Computed values

Task: estimate the PBE+D3(BJ) result for MoTaS₄ in P6̄m2.
Answer: N(E) within ~0.4 eV of EF 0.327 states/eV per atom

Task: estimate the revPBE result for Si₆GeCSn₄ in Pc (2:2 superlattice).
Answer: N(E) within ~0.4 eV of EF 0.274 states/eV per atom